Simulation summary

r2SCAN gives a-Sn₀.₀₉Ge₀.₀₅Se₀.₈₆ (remark: a learned potential made the glass) a static dielectric constant of 9.14.
r2SCAN predicts that a-Si–N (73 at.% Si and 27 at.% N, ρ = 2.443 g/cm³) (remark: a learned potential made the glass) has a static dielectric constant of 12.8.
r2SCAN gives a-Zr₀.₇₅La₀.₂₅O₁.₈₇₅ (remark: a learned potential made the glass) a static dielectric constant of 22.9.
r2SCAN predicts that amorphous silicon yttrium oxynitride (Y/(Si+Y) = 0.3, N/(N+O) = 0.7) (remark: a learned potential made the glass) has a static dielectric constant of 12.7.